Nb4SiC2 (space group Cmcm), neutral Nb vacancy (16-fold site), 42-atom cell, from the pure elements / r²SCAN+SOC (remark: doubtful: it includes the strain energy of another functional's geometry) / E$_f$ 3.08 eV
RuPtNi$_2$Al$_2$ (space group P4mm), neutral Pt$_\text{Al}$ center (8-fold site), 24-atom cell, μ$_i$ = μ$_i$(pure element) / PET-OMat-S (machine-learned potential) / E$_f$ 0.79 eV
TiAl$_7$ (space group C2/m), neutral Ti$_\text{i}$ center, supercell of 32 atoms, under aluminum-rich conditions / DFT-r2SCAN / E$_f$ 2.96 eV
FrRb$_3$Te$_2$ (space group P$\bar{4}$m2), neutral Va$_\text{Te}$ center, 24-atom cell, μ$_i$ = μ$_i$(pure element) / r²SCAN+rVV10 (remark: doubtful: it includes the strain energy of another functional's geometry) / E$_f$ 3.88 eV
Hf$_3$TaNb$_3$C$_7$ (space group Cm), neutral Va$_\text{C}$ center (site 5 of 7), 42-atom cell, μ$_i$ = μ$_i$(pure element) / DFT-PBEsol / E$_f$ 0.53 eV
Mg$_2$TiSn (space group P4/mmm), neutral Va$_\text{Sn}$ center, 32-atom cell, μ$_i$ = μ$_i$(pure element) / DFT-r2SCAN / E$_f$ 2.71 eV
In$_4$Al$_3$As$_4$Sb$_3$ (space group Cm), neutral Al$_\text{As}$ center (site 2 of 4), 42-atom cell, μ$_i$ = μ$_i$(pure element) / DFT-r2SCAN / E$_f$ 2.38 eV
ZrWGe (space group Pnma), neutral Va$_\text{Ge}$ center, 24-atom cell, μ$_i$ = μ$_i$(pure element) / DFT-r2SCAN / E$_f$ 3.65 eV
InAl$_5$As$_6$ (space group C2), neutral Va$_\text{As}$ center (next to 3 Al and 1 In), 48-atom cell, μ$_i$ = μ$_i$(pure element) / DFT (LDA) (remark: doubtful: it includes the strain energy of another functional's geometry) / E$_f$ 3.62 eV
Ba$_2$ZnSi$_3$ (space group Fmmm), neutral Va$_\text{Si}$ center (site 1 of 2), 24-atom cell, μ$_i$ = μ$_i$(pure element) / DFT-r2SCAN / E$_f$ 2.22 eV
Fe$_7$Co (space group R$\bar{3}$m), neutral Va$_\text{Fe}$ center (site 3 of 4), supercell of 32 atoms, under cobalt-rich conditions / GAM (remark: doubtful: it includes the strain energy of another functional's geometry) / E$_f$ 2.40 eV
YZnGa2 (space group P4/mmm), neutral Y interstitial, 32-atom cell, from the pure elements / DFT-PBEsol / E$_f$ -0.42 eV
Al2TeSe4 (space group I4/m), neutral Te-on-Se antisite, 28-atom cell, from the pure elements / DFT-r2SCAN / E$_f$ 0.68 eV
BaCaAu2 (space group Fm-3m), neutral Ca-on-Au antisite, 32-atom cell, from the pure elements / GAM (remark: doubtful: it includes the strain energy of another functional's geometry) / E$_f$ 2.34 eV
Ba$_3$Ti$_2$PbO$_9$ (space group P$\bar{3}$m1), neutral Va$_\text{O}$ center (next to 2 Ti), 30-atom cell, μ$_i$ = μ$_i$(pure element) / DFT-PBEsol / E$_f$ 1.76 eV
YOs$_3$B$_2$ (space group P6/mmm), neutral Os$_\text{Y}$ center, 36-atom cell, μ$_i$ = μ$_i$(pure element) / BEEF-vdW (remark: doubtful: it includes the strain energy of another functional's geometry) / E$_f$ 3.00 eV